Calculated properties

Ag2HgBr4 [I-42m], (101) surface, 10.7 Å film
functional: TASK
CBM depth below vacuum: 4.44 eV

Cu6 Ga6 Zr1 [C2/m]
functional: DFT (PBEsol)
electronic DOS in a window of about ±0.4 eV centered on the Fermi energy: 0.262 states/eV per atom

CaWO4 [I41/a]
functional: r2SCAN0
calculated largest eigenvalue gap in the neighborhood of the Fermi level: 6.786 eV
calculated energy gap between occupied and unoccupied states: 6.786 eV

Cr1 Ga1 Mg1 S4 [Imma], Sb-for-S substitution (Sb_S) (next to 1 Cr, 2 Ga and 1 Mg), 1 in 16
functional: DFT-LDA
remark: doubtful: the moment doesn't fit the electron count, so bands are partly filled on this k-mesh
cell spin magnetic moment: 11.67 Bohr magnetons
largest single-site spin moment (m_max): 2.669 Bohr magnetons